First-principles data

## NiZr (space group Pmma, no. 51)
r2SCAN meta-GGA results
wavelength (dip in reflectance): 460 nm
reflectance (dip in reflectance): 43 %

## K2AgPdF6 (space group Fm-3m)
r2SCAN meta-GGA results
wavelength (dip in reflectance): 750 nm
reflectance (dip in reflectance): 4 %

## YZnGe (space group P-6m2)
r2SCAN meta-GGA results
wavelength (dip in reflectance): 400 nm
reflectance (dip in reflectance): 41 %

## AlZnAu (space group F-43m, no. 216)
r2SCAN meta-GGA results
wavelength (dip in reflectance): 400 nm
reflectance (dip in reflectance): 28 %